{"formula": "monoclinic HfO2", "sg": "P2_1/c", "case": "Sc-on-Hf substitution complexed with an Al-on-Hf substitution (Sc_Hf–Al_Hf), charge -1, spin 1/2, about C1 symmetry, nucleus: Hf with 7 O at 2.04 to 2.25 Å, 6.7 Å from the atom with the most spin", "xc": "DD-PBE0 on HSE06 geometries", "remark": "this charge is never the stable one", "atomic spin population (Voronoi partitioning) [electrons]": 0.000}
{"formula": "m-ZrO2", "case": "Tc-on-Zr substitution (Tc_Zr), charge 0, spin 3/2, about C1 symmetry, nucleus: Tc with 6 O at 1.94 to 2.16 Å, part of the defect and with the most spin", "xc": "hybrid DFT (HSE06)", "atomic spin population (Voronoi partitioning) [electrons]": 2.449, "PAW-sphere s spin population of the atom [electrons]": 0.010, "local p-channel spin population (PAW-sphere projection) [electrons]": 0.009, "d-orbital spin population in the atom's PAW sphere [electrons]": 2.311, "atomic f spin population ρf (PAW sphere) [electrons]": 0.002}
{"formula": "HfZrO4", "sg": "Pc", "case": "Cr-on-Hf substitution (Cr_Hf), polar orthorhombic phase, Hf and Zr in alternate (001) planes, charge +1, spin 1/2, about C1 symmetry, nucleus: Cr with 6 O at 1.61 to 2.13 Å, part of the defect and with the most spin", "xc": "hybrid DFT (HSE06)", "remark": "may be spin-contaminated", "atomic spin population (Voronoi partitioning) [electrons]": 1.215, "PAW-sphere s spin population of the atom [electrons]": 0.010, "local p-channel spin population (PAW-sphere projection) [electrons]": 0.014, "d-orbital spin population in the atom's PAW sphere [electrons]": 1.203}
{"formula": "hexagonal La2O3", "sg": "P-3m1", "case": "Zr-on-La substitution complexed with a N-on-O substitution (Zr_La–N_O), charge +1, spin 1/2, on the O site with 6 La at a mean 2.73 Å, about C1 symmetry, nucleus: La with 7 O at 2.35 to 2.79 Å, 4.85 Å from the atom with the most spin", "xc": "r2SCAN on HSE06 geometries", "remark": "this charge is never the stable one", "atomic spin population (Voronoi partitioning) [electrons]": 0.002}
{"formula": "alpha-quartz SiO2", "case": "interstitial Li complexed with a Hf-on-Si substitution (Li_i–Hf_Si), charge 0, spin 1/2, about C2 symmetry, nucleus: Si with 4 O at 1.60 to 1.63 Å, 3.17 Å from the atom with the most spin, mean of 2 alike", "xc": "r2SCAN on HSE06 geometries", "remark": "this charge is never the stable one", "atomic spin population (Voronoi partitioning) [electrons]": 0.005}
{"formula": "3C-SiC", "sg": "F-43m", "case": "Ag-on-Si substitution (Ag_Si), 3C polytype, charge +1, spin 1, about C3v symmetry, nucleus: Si with 4 C at 1.88 to 1.89 Å, 1.88 Å from the atom with the most spin, mean of 3 alike", "xc": "r2SCAN on HSE06 geometries", "atomic spin population (Voronoi partitioning) [electrons]": 0.001}
{"formula": "rutile (TiO2)", "case": "Os-on-Ti substitution (Os_Ti), charge +2, spin 1, about C2h symmetry, nucleus: Ti with 6 O at 1.92 to 2.01 Å, 3.6 Å from the atom with the most spin, mean of 2 alike", "xc": "PBEsol on HSE06 geometries", "atomic spin population (Voronoi partitioning) [electrons]": 0.020}
{"formula": "HfSiO4", "sg": "I4_1/amd", "case": "Si-on-Hf antisite complexed with an Al-on-Si substitution (Si_Hf–Al_Si), charge 0, spin 1/2, about C1 symmetry, nucleus: Hf with 8 O at 2.10 to 2.43 Å, 3.54 Å from the atom with the most spin", "xc": "DD-PBE0 on HSE06 geometries", "remark": "a lower, rearranged state exists", "atomic spin population (Voronoi partitioning) [electrons]": -0.003}